Compound, Symmetry, Theory, Heat of formation [eV atom⁻¹], observed
MnCoIr2, "I4/mmm, tetragonal", r²SCAN, -0.17, -
beta-PtO2, -, r²SCAN, -0.62, PtO2 (phase not stated): formation enthalpy -134 kJ/mol (298 K)
PtGa2, "I4_1/acd, tetragonal", PBEsol, -0.54, -
AgBr, "P-42_1m, tetragonal", r²SCAN, -0.43, "AgBr (bromargyrite, Fm-3m): formation enthalpy -100.4 kJ/mol (298 K)"
KIrO4, I41/amd, HSE06, -0.68, -
HfTiSe3, "P-31m, trigonal", r²SCAN+rVV10, -1.43, -
SnGeO4, I41/a, r²SCAN, -1.72, -
InVO4, "I4_1/a, tetragonal", r²SCAN, -2.23, -
Fe2Ni2PdAs4, "Cm, monoclinic", r²SCAN+rVV10, -0.21, -
ScMg2Si2, P-1, r²SCAN, -0.35, -
CuFeHf2O6, P21/c, r²SCAN+U, -2.77, -
SrSiB2O6, P212121, r²SCAN, -2.93, -
NiAuB, P-3m1, r²SCAN, 0.21, -
GeC, "Pmma, orthorhombic", r²SCAN+rVV10, 0.06, -
Al3O4, P-3m1, r²SCAN, -2.75, -
YMo2N5, Pbcn, r²SCAN, -0.71, -
LaAuRuO4, "Pmc2_1, orthorhombic", r²SCAN+U, -1.87, -
Cu2SnPS4F, "P2_1, monoclinic", r²SCAN+rVV10, -0.71, -
LaNiB, "Pbca, orthorhombic", r²SCAN, -0.42, -
WB6, P63/mmc, r²SCAN, -0.13, -
MnCu2, "Pmma, orthorhombic", r²SCAN, -0.02, -
Sr3MnSbF5, "P6_3mc, hexagonal", r²SCAN+U, -3.25, -
Sr3RhO5, "Pnma, orthorhombic", r²SCAN, -2.26, -
Sc2CHF, "R-3m, rhombohedral", r²SCAN+rVV10, -1.73, -